Computed values

## Al₂Si₂O₇ in P2₁/c, (0 1 0)-oriented surface, 9.3 Å thin film
HSE06 results
ionization energy: 8.98 eV

## TiW2NbSe8 in P-6m2
LAK results
density of states within about 0.4 eV of the Fermi level: 0.322 states/eV per atom